DFT results

Hf2Zr3TiN6 (P-62m) was studied in HSEsol, where its calculated band gap equals 0.00 eV.